orthorhombic Pt5Co (Amm2, no. 38), neutral O interstitial (O_i), 36-atom cell by r²SCAN (remark: doubtful) -> total spin moment ms of the cell 19.96 Bohr magnetons
trigonal Zn3Mg5O8 (P3m1, no. 156), neutral Mg vacancy (V_Mg) (site 2 of 5), 48-atom cell by MS2 -> total spin moment ms of the cell 2 Bohr magnetons, maximum local spin moment 0.237 Bohr magnetons
cubic VHf3C4 (Pm-3m, no. 221), Ta-on-Hf substitution (Ta_Hf), 1 in 12 by HSE03 -> electronic density of states near the Fermi level (within about 0.4 eV) 0.242 states/eV per atom
triclinic InAu4Si (P-1, no. 2) by GGA-PBEsol -> V/N 18.5 Å³ per atom
orthorhombic GaFrP (Immm, no. 71), neutral Fr vacancy (V_Fr), 30-atom cell, from the pure elements by PET-MAD-S 1.6 (machine-learned potential) -> ΔEf 1.55 eV
rhombohedral AlCrF6 (R-3, no. 148), neutral Al vacancy (V_Al), 32-atom cell by r2SCAN+rVV10 -> total spin moment ms of the cell 9 Bohr magnetons, maximum local spin moment 2.543 Bohr magnetons
BaTi4S8 (R-3m) by r2SCAN+D3(BJ)-ATM -> electronic density of states near the Fermi level (within about 0.4 eV) 0.521 states/eV per atom
monoclinic NbTaO5 (C2/m, no. 12), vanadium-on-Nb substitution, 1 in 4 by r²SCAN -> a 13.54 Å, unit-cell edge length b 7.626 Å, c-axis lattice parameter 3.835 Å, mean distance between the dopant and its 6 nearest neighbours 1.938 Å, relative change in volume per atom -1.972 %
monoclinic TaLaCa2O6 (C2/m, no. 12) by r²SCAN -> harmonic average of the effective mass of holes over crystal directions 2.275 m0
tetragonal In4Hf3 (P4/mbm, no. 127) by GGA-PBEsol -> V/N 22.6 Å³ per atom
monoclinic Al3Ga3ScN7 (Cm, no. 8), S-on-N substitution (S_N) (site 3 of 7), 1 in 21 by DFT-LDA (remark: doubtful: the moment doesn't fit the electron count, so bands are partly filled on this k-mesh) -> total spin moment ms of the cell 0.889 Bohr magnetons, maximum local spin moment 0.223 Bohr magnetons
tetragonal InAu6 (P4/mmm, no. 123), Mg-on-In substitution (Mg_In), 1 in 4 by r²SCAN -> energy of substitution -1.16 eV
orthorhombic RuTa2 (Fmmm, no. 69) by GGA-PBEsol -> V/N 16.2 Å³ per atom
monoclinic AgAu7PtPd2 (Cm, no. 8) by DFT-LDA -> electronic density of states near the Fermi level (within about 0.4 eV) 0.398 states/eV per atom
tetragonal CuPdSc2 (P4/mmm, no. 123) by GGA-PBEsol -> incompressibility 110 GPa
rhombohedral ZnRh2Sr3 (R-3c, no. 167), neutral Zn vacancy (V_Zn), 24-atom cell, from the pure elements by GGA-PBEsol -> ΔEf 1.33 eV